Calculated properties

Within G0W0@ωB97X-D3(BJ)//ωB97X-D3(BJ), gaseous Sn(OH)(dmamp) (name: (1-dimethylamino-2-methyl-2-propoxo)(hydroxo)tin) (remark: not checked against measurements) is found to have a binding energy of the occupied level numbered 2 from the HOMO, degenerate sets counted once of 9.2 eV, a binding energy of the occupied level numbered 3 from the HOMO, degenerate sets counted once of 9.8 eV, a binding energy of the occupied level numbered 4 from the HOMO, degenerate sets counted once of 10.4 eV, a binding energy of the occupied level numbered 5 from the HOMO, degenerate sets counted once of 10.8 eV, a binding energy of the occupied level numbered 6 from the HOMO, degenerate sets counted once of 11.9 eV and a binding energy of the occupied level numbered 7 from the HOMO, degenerate sets counted once of 12.1 eV.
An O atom (neighbours Ga at 1.93 Å (which has 4 O), Zn at 1.99 Å (4 O), Zn at 2.06 Å (5 O), Zn at 2.16 Å (4 O)) in amorphous gallium zinc oxide with an atomic Ga:Zn ratio of 1:5 (defect-free, melt-quenched sample 6, broadened by 1 eV, energy scale aligned to the experimental peak of ZnO) was studied in r2SCAN with half a core hole (remark: not checked against measurements; a learned potential made the glass), where its cross-section at the top of the only O K-edge NEXAFS peak equals 1.77 Mb.
the elementary step SiH3Cl* → SiH3* + Cl* on TaSi2(10-12) (Si termination) with N(CH3)2 pre-adsorbed at 3.9 per nm² (surface cell area 1.53 nm²) was studied in optB88-vdW//rev-vdW-DF2 (remark: the same calculation in rev-vdW-DF2 missed its lab check on clean surfaces' barriers; the layer rearranges into a higher form than its reference, and a lower one may exist), where its transition-state energy referenced to the vapour-phase reactant equals 0.69 eV.
Within r2SCAN+rVV10, the removal of one surface atom as IrF4(g) on (2×2)-O/Ir(111) (¼ ML, fcc hollow) after adsorption of 15.7 F per nm² (1.02 nm² surface cell) (remark: not checked against measurements; a rebuilt layer, which a real surface needn't reach; an upper bound) is found to have an energy cost of removal at the easiest site found, with any ligands abstracted from the surface of 3.48 eV.
Within RPBE//rev-vdW-DF2, SiH2I2 adsorbed on Ni/Si-terminated NiSi(111) precovered with 1.3 iPr-amd per nm² (1.54 nm² cell, iPr-amd: N,N'-diisopropylacetamidinate) (remark: the same calculation in rev-vdW-DF2 missed its lab check on clean surfaces; an adsorbed state may be short-lived; the clean surface's cell may differ in width; it binds differently on the clean surface) is found to have a weakening of adsorption relative to the clean surface (positive if weaker) of 0.14 eV.
Within r2SCAN ΔSCF on HSE06 geometries, an added S atom (bonded to 3 Ga at 2.22 to 2.25 Å; 0.4 Å into the GaN from the interface at the N face (000-1) of GaN) at an N dangling bond (backed by three Ga) with S in place of the N (charge 0; 0.4 Å into the GaN from the interface at the N face (000-1) of GaN) in a stack of SiO2 on the polar faces of GaN (remark: atoms' shifts narrowly missed their lab check; one small model of the interface) is found to have a S 2p3/2 core-level energy below the GaN valence band maximum, with one-point calibration to experiment of 160.58 eV.
An ordered monolayer of the thiol C11H24OS (R-SH → RS* + H*, R = 11-hydroxyundecyl, H* on a surface anion) on bare monoclinic ZrO2(-111) (4.51 molecules per nm², 2 per cell) was studied in rev-vdW-DF2 (remark: protons moved, so the layer isn't quite the equation's product), where its number of gauche dihedrals in the tail chains equals 0 per cell, its average number of molecule–surface bonds equals 1 per molecule and its mean bond length between adsorbate S and surface Zr equals 2.78 angstrom.
Within ωB97M-V/C-PCM//B3LYP-D4, the aqueous cleavage of the Si-O bond of Si(OH)3-OAl(OH)3⁻ (a cluster model of a silicate of Al) by acid hydrolysis with H3O⁺ (3 extra explicit H2O, [etchant] = 1 M, associative alternative to the lowest pathway found) (remark: this method missed its lab check; the metal has fewer neighbors than in many solids, so may react far more easily than its film; the metal may hold too few waters; forms with a further bridge, which can be much lower, were left out) is found to have a ΔG‡ at 25 °C (maximum rise in G from the reactants or any prior minimum) of 88.5 kJ/mol.
Within harmonic transition-state theory on RPBE//rev-vdW-DF2, the surface step SiCl4* → SiCl3* + Cl* on the Ni termination of δ-Ni2Si(100) (cell axes b < a < c) covered beforehand with 3.8 SiCl per nm² (surface cell area 1.05 nm²) (remark: the saddle is mainly another motion than the bond's breaking; the reactant is unbound in this method, so this means little) is found to have a log10 of the forward rate constant in s⁻¹ at 200 °C of 5.1, a log10 of the forward rate constant in s⁻¹ at 300 °C of 6.3 and a log10 of the forward rate constant in s⁻¹ at 400 °C of 7.1.
wurtzite AlN alloyed with Zn and Si at 16.7% and 16.7% of the cation sites, respectively (biaxially strained (-1%) (0001) film, single Al32Zn8Si8N48 SQS, coherent polarization reversal through the layered hexagonal phase) was studied in r2SCAN+rVV10, where its V/N_cation at the transition state equals 19.34 Å³, its c/a ratio in the transition-state geometry equals 1.548 and its computed band gap Eg (at the transition state) equals 3.13 eV.
C on O's site in hexagonal La2O3 in P-3m1 (charge 0, spin 1, on the O site with 6 La at a mean 2.73 Å, about C2h symmetry, nucleus: C with 6 La at 2.79 to 2.80 Å and 6 O at 3.13 to 3.20 Å, part of the defect and with the most spin) was studied in r2SCAN on HSE06 geometries (remark: in a test radical the isotropic part was over 25% off the all-electron value), where its carbon-13 contact hyperfine coupling equals 70.6 MHz and its dipolar ¹³C hyperfine coupling constant T (A∥ = a_iso + 2T) equals -31.0 MHz.
the splitting of surface-bound SiF3N(CH3)2 into surface-bound N(CH3)2 and SiF3 on the Si-terminated (210) face of HfSi (b shortest, a longest) was studied in optB88-vdW//rev-vdW-DF2 (remark: not checked against measurements), where its reaction energy relative to isolated adsorbed species, without coadsorbate interactions equals -0.29 eV.
The reaction SnI* + F* + SiI4(g) → SnI2* + SiFI3(g) at a top Sn atom (originally bonded to 6 F) on (001) surface of SnF4 (1.65 nm² surface cell) was studied in RPBE//r2SCAN+rVV10 (remark: not checked against measurements; a state may be metastable), where its reaction energy ΔE for taking up the ligand equals 0.10 eV.
An oxygen–oxygen defect pair (O_i–O_i) in HfO2 in Pca2_1 (charge +1, spin 1/2, about C1 symmetry, nucleus: O with 1 O at 1.43 Å and 2 Hf at 2.07 to 2.11 Å, part of the defect, 2.54 Å from the atom with the most spin) was studied in DD-PBE0 on HSE06 geometries (remark: this charge is never the stable one; the electron may be partly the host's own), where its Fermi contact hyperfine coupling a_iso of ¹⁷O equals -0.34 MHz, its electron–nuclear dipolar coupling constant T for ¹⁷O (A∥ = A_iso + 2T) equals -4.65 MHz, its ¹⁷O quadrupole coupling constant equals -17.8 MHz and its local spin population from Voronoi analysis equals 0.020 electrons.
The reaction Si-H* + Co(iPr-amd)2 → Si-Co(iPr-amd)* + HiPr-amd (ligand exchange on a hydrogen-ended surface; iPr-amd = N,N'-diisopropylacetamidinato) on Si(100)-(2×1), with one H on each dimer atom (1.18 nm² cell) was studied in transition-state theory on rev-vdW-DF2//r2SCAN+rVV10 (remark: not checked against measurements; crowded by its periodic images; the products lie above the transition state), where its lg(k/s⁻¹), adsorbed state → TS, at 100 °C equals 4.9, its lg(k/s⁻¹), adsorbed state → TS, at 200 °C equals 6.7, its lg(k/s⁻¹), adsorbed state → TS, at 300 °C equals 7.8 and its lg(k/s⁻¹), adsorbed state → TS, at 400 °C equals 8.6.
Within r2SCAN ΔSCF, an O atom (neighbours Ga at 1.90 Å (which has 4 O), Zn at 2.00 Å (4 O), Zn at 2.08 Å (4 O), In at 2.45 Å (6 O), Zn at 2.50 Å (5 O)) in amorphous In-Ga-Zn-O (In:Ga:Zn = 2:1:3) (defect-free quenched configuration #4) (remark: not checked against measurements; a learned potential made the glass) is found to have an oxygen 1s core-level binding energy minus its mean value in the film without defects of 0.47 eV.
The ligand transfer F* + SiBr4 → Br* + SiFBr3, which hands Br to a top Al atom (originally bonded to 2 O and 2 F) on amorphous Al2O3 with 7.2 F/nm² (1.11 nm² surface cell) was studied in r2SCAN+rVV10 (remark: one patch of a glass that a learned potential made; the surface is metastable, as it has a lower form), where its TS Bader partial charge on the reacting Al atom equals 2.59 e, its TS Bader partial charge on the reacting F atom equals -0.89 e, its TS Bader partial charge on the reacting Si atom equals 2.70 e and its TS Bader partial charge on the reacting Br atom equals -0.67 e.
Within PBEsol on r2SCAN geometries, Sc migration by the vacancy mechanism in W2C in P-31m (on W's site, paired with a vacancy of W) (remark: not checked against measurements) is found to have an Eb(solute–vacancy), with Eb > 0 for attraction of 0.06 eV.
The reaction Cu* + Cl* + CH4(g) → Cu vacancy + Cu(CH3)(g) + HCl(g) at a top Cu atom (originally bonded to 3 Cl) on CuCl(110) (1.60 nm² cell) was studied in r2SCAN+rVV10 (remark: this method missed its lab check on which materials etch; the whole slab distorted, so it may not be the real surface), where its overall ΔE per removed atom equals 4.43 eV.
the aqueous cleavage of the Si-O bond of Si(OH)3-OPO(OH)2 (a cluster model of phosphosilicate glass) by HF with HCl (associative reaction path, 1 M etchant as a preformed complex, 3 added explicit waters) was studied in ωB97M-V/SMD//B3LYP-D4 (remark: this method missed its lab check), where its ΔG‡ at 25 °C (maximum rise in G from the reactants or any prior minimum) equals 39.8 kJ/mol and its log10 of the pseudo-first-order Eyring rate constant per bond in s⁻¹ at 25 °C and 1 mol/L preassociated etchant equals 5.8.
Within r2SCAN+rVV10, a single Cl adatom on Cu(110) is found to have a shortest adatom–Cu bond length at the saddle point of the hop with the lowest activation energy of 2.31 angstrom, an elevation above the unadsorbed surface's outermost atom at the activated state of the easiest hop of 1.56 angstrom, a Bader charge at the transition state for the most favourable hop of -0.59 e and an absolute Hirshfeld spin moment of the adatom at the saddle point of the easiest hop of 0.00 μ_B.
Within harmonic transition-state theory on r2SCAN+rVV10//rev-vdW-DF2, Al(CH3)2Cl* → Al(CH3)2* + Cl*, Al/Sc-terminated Al3Sc(111), 2.5 Me-amd nm⁻² precoverage (2.03 nm² cell, Me-amd: N,N'-dimethylacetamidinate) (remark: the same calculation in rev-vdW-DF2 missed its lab check on clean surfaces' barriers; may be too fast, as any rise to the separated fragments isn't counted) is found to have a log10 of the forward rate constant in s⁻¹ at 200 °C of 9.4, a log10 of the forward rate constant in s⁻¹ at 300 °C of 9.9, a log10 of the forward rate constant in s⁻¹ at 400 °C of 10.2 and a base-10 logarithm of the reaction probability per incident gas molecule at 300 °C, if not blocked by the layer of 0.0.
Within HSE06 on r2SCAN geometries, an O atom (bonded to 2 In and 2 Zn; 2.57 Å from the defect) at interstitial H (charge -1; as H on metal; nearest metals Zn at 1.9 Å, In at 1.9 Å, Zn at 2.2 Å, Zn at 2.5 Å and Zn at 3.2 Å) in amorphous In-Ga-Zn-O (In:Ga:Zn = 1:1:4) (remark: such values missed their lab check; a learned potential made the glass; usually not the lowest form at this charge; includes a lasting rearrangement of the glass; the sign means little, as η is near 1) is found to have a ¹⁷O QCC (C_Q) of 1.92 MHz.
Within r2SCAN+rVV10, a loss peak (mostly the C-H stretch of CH3 bonded to Mo and Si) in the infrared difference spectrum (after less before, reacting groups only, field normal to the surface, 20 cm-1 line width) of the step Cl* + SiMe3* → SiMe3Cl (earlier: SiMe3Cl dissociates at its bond to Cl) on uncovered (110) face of molybdenum (cell area 1.1 nm²) (remark: not checked against measurements; the product may have lower forms) is found to have a loss of infrared intensity per cell, expressed as that of a single line of equal height of 5.8 km/mol.
the reaction CO* → C* + O* on Ru/Si-terminated CsCl-type RuSi(110) precovered with 6.2 CO per nm² (surface cell area 0.97 nm²) was studied in harmonic transition-state theory on rev-vdW-DF2 (remark: this method missed its lab check on clean surfaces' barriers; the surface itself rearranges), where its log10 of the forward rate constant in s⁻¹ at 200 °C equals -12.2, its log10 of the forward rate constant in s⁻¹ at 300 °C equals -7.9, its log10 of the forward rate constant in s⁻¹ at 400 °C equals -4.9, its log10 of the reverse rate constant in s⁻¹ at 300 °C, per site at unit coverages equals -3.6 and its base-10 logarithm of the reaction probability per incident gas molecule at 300 °C, if not blocked by the layer equals -12.3.
Fe on Mg's site in MgZnSe2 in P-4m2 (an ordered alloy) was studied in DD-RSH-CAM (remark: this method missed its lab check), where its upper limit of the stable charge-state range equals 1 e and its lowest stable charge state equals 0.00 e.
Barium substituting for aluminum (Ba_Al) in ordered AlSb0.75As0.25 in P-43m (atomically ordered alloy) was studied in G₀W₀@r2SCAN + r2SCAN+rVV10 relaxation energies (remark: spin-orbit coupling matters here, and is left out; not converged with the cell's size; not checked against measurements), where its transition level ε(0/-) measured from the VBM equals 0.66 eV.
Within HSE06, Pd on Ga's site in zinc-blende GaAs in F-43m (net spin 2 μB at charge +1 and 3 μB at charge 0) (remark: the spin is unsure; such barriers missed their lab check, and real ones can be far lower) is found to have a ΔEb for h⁺ capture (Marcus), initial charge state 0 of 0.00 eV.
An In atom (bonded to 5 O; 3.64 Å from the defect) at an O vacancy holding one H (charge -1; as H on metal; the missing O was bonded to 2 In and 2 Ga; nearest metals Ga at 1.8 Å, In at 2.4 Å, Ga at 2.5 Å, In at 3.1 Å and In at 3.3 Å) in amorphous In-Ga-Zn-O (In:Ga:Zn = 2:3:1) was studied in LAK on r2SCAN geometries (remark: such values missed their lab check, which had only other elements; a learned potential made the glass; it may ionize in a larger cell; metals trap two of the electrons, and in HSE06 such forms are almost never as stable as charge +1), where its ¹¹⁵In quadrupole coupling C_Q (eQV_zz/h) equals 197 MHz.
An O atom (bonded to 4 In; 3.76 Å from the defect) at an O vacancy (charge +2; the missing O was bonded to 1 In and 2 Zn; nearest metals Zn at 2.0 Å, Zn at 2.1 Å, In at 2.3 Å, Zn at 3.2 Å and In at 3.6 Å) in amorphous indium zinc oxide with an atomic In:Zn ratio of 5:1 was studied in LAK on r2SCAN geometries (remark: such values missed their lab check; a learned potential made the glass), where its ¹⁷O QCC (C_Q) equals -1.82 MHz.
Within r2SCAN+rVV10, one NH3 molecule in glassy GeS2 (at rest in the deepest energy well of a single cell, centered 2.55 Å from the closest atom of the undisturbed matrix, with a closest contact of 2.00 Å between N and Ge) (remark: a learned potential made the glass) is found to have a 7th highest guest harmonic frequency in the frozen-host approximation of 860 cm⁻¹, a 8th highest guest harmonic frequency in the frozen-host approximation of 800 cm⁻¹, a 9th highest guest harmonic frequency in the frozen-host approximation of 430 cm⁻¹, a 10th highest guest harmonic frequency in the frozen-host approximation of 260 cm⁻¹, a 11th highest guest harmonic frequency in the frozen-host approximation of 190 cm⁻¹ and a 12th highest guest harmonic frequency in the frozen-host approximation of 140 cm⁻¹.
Within r2SCAN+rVV10, the reaction Si-O + HBr → Si-Br + H-O of one molecule with one Si-O bond in a-SiOCN (11 at.% H, Si40O40N18C10H14 supercell) (at one 1.67 Å bond selected for a low product energy, attacked Si coordinated by 3 O and 1 C, leaving O by 2 Si, Si–O–Si angle 153°) (remark: the glass is a bond-switching model; rough, as the saddle's unstable mode wasn't resolved) is found to have a zero-point energy (ZPE) contribution to the transition state energy, referenced to the isolated molecule and the empty glass of 0.07 eV.